Within DD-PBE0 on HSE06 geometries, substitutional molybdenum on the indium site in cubic In2O3 (charge +1, spin 1, on the In site with 6 O at a mean 2.19 Å, about C2 symmetry, nucleus: In with 6 O at 2.13 to 2.26 Å, 3.38 Å from the atom with the most spin, mean of 2 alike) is found to have a quadrupole coupling eQVzz/h of ¹¹⁵In of 114 MHz and a net spin on the atom (in its Voronoi cell) of 0.009 electrons.